r2SCAN+D4 gives Cd2 Mg1 S3 Se1 Zn1 (Cm, monoclinic) a mean electronic relative permittivity of 5.189 and a long-wavelength refractive index (mean over directions) of 2.278.